Computed values

formula, symmetry, method, magnitude of the S quadrupole coupling constant [MHz], highest nuclear quadrupole resonance frequency of sulfur [MHz], O-site Vzz [×10²¹ V/m²], EFG asymmetry parameter η at the O site, magnitude of the O quadrupole coupling constant [MHz], highest nuclear quadrupole resonance frequency of oxygen [MHz]
calcium sulfate, I41/amd, DFT-r2SCAN, 0.012, 0.006, 13.9, 0.04, 8.60, 2.58